Computed values

When Co on In's site in ZnInGaO4 [R3m] (ordered model, charge +1, 1 unpaired electron) is calculated with DFT-PBEsol (remark: its small supercell probably lowers the symmetry; sensitive to a small gap between the defect's levels), the smallest eigenvalue of the on-site force-constant matrix of Co is 19.2 eV/Å², the Co self-force constant in the principal direction of intermediate stiffness is 25.1 eV/Å² and the on-site force constant of Co along the stiffest direction is 25.5 eV/Å².